DFT results

Formula  Space group  Case  Theory  Remark  Result
CaCu₂Sn₂  C2/m, monoclinic  -  DFT-LDA  -  V/N 20.1 A^3/atom
Ba₃OS₃SeSi  R3m, rhombohedral  -  r2SCAN+D3(BJ)-ATM  doubtful  hole effective mass (harmonic mean over directions) 0.974 m0
Cs₂F₅Hg  P4/mmm, tetragonal  -  PET-MAD-S 1.6 (machine-learned potential)  -  C44 7.31 GPa; Voigt-Reuss-Hill Poisson ratio ν_VRH 0.303; isotropic aggregate V_P 2.565 km s⁻¹; isotropic aggregate V_S 1.364 km s⁻¹; Debye temperature from elastic wave velocities 158.8 K
BiGeO₅Sb  Cm, monoclinic  -  AM05  -  calculated smallest direct gap 2.420 eV
Be2ZnCdSe4  Pm  -  r2SCAN+D3(BJ)-ATM  without LO-TO splitting  highest Γ-point phonon frequency 533 cm^-1
Ru2Cu2Zn3Cd  Fmmm  +2% biaxial strain in the (001) plane, other dimensions held  AM05  -  DOS within ~0.2 eV of E_F 0.426 states/eV per atom; energy difference ΔE with respect to the unstrained lattice 12.84 meV per atom; average in-plane stress (tensile positive) 7.126 GPa
Ca₂MgPt₂  Immm, orthorhombic  -  DFT (PBEsol)  -  formation enthalpy -0.83 eV atom⁻¹
GaGd₃O  Pm-3m, cubic  uniaxially strained by -2.4% along [001]  DFT (PBEsol)  not the ground state  DOS within ~0.2 eV of E_F 0.978 states/eV per atom; near-E_F spin polarization -49.42 %; maximum site-projected spin moment 6.898 Bohr magnetons; energy difference ΔE with respect to the unstrained lattice 6.224 meV per atom; uniaxial stress (tension positive) -4.162 GPa